First-principles data

## substitutional H on an O site (H_O) in low-density amorphous InGaZnO₄ (5.24 g/cm³), charge +1, with H bonded to In at 1.86 Å, In at 1.94 Å, and 2.71 Å from the nearest O
r2SCAN results
remark: a learned potential made the glass; this method's wavenumbers just missed their lab check
highest harmonic wavenumber of H: 1514 cm-1
Bader charge of H: -0.44 e